Co3Zn2B2 (space group No. 65), on the lattice of Co3Al2B2 by hybrid DFT (HSE06) (remark: doubtful: the cell isn't fully relaxed) -> net moment 0.54 μB per atom
BaCaPb (space group No. 129) by DFT (PBEsol) (remark: doubtful: the gap is so narrow that the bands may be crossed or inverted) -> calculated band gap 0.09 eV
C6H8B2O4 (space group No. 2) by rVV10 (remark: doubtful) -> hole mass (harmonic mean over directions) 1.644 m_e
RbAlS2 (space group No. 84) by DFT (r2SCAN) -> volume 38.2 Å³ per atom